Calculated properties

DFT-r2SCAN run on C impurity at the Σ7 (321)[-111] symmetric tilt grain boundary of face-centered cubic Ir, energetically preferred site, 0.83 nm² of boundary area per solute atom finished: shortest C-Ir distance from the solute = 1.98 Å, Bader charge of the C solute = -0.58 e, Voronoi volume of the C solute = 10.2 Å³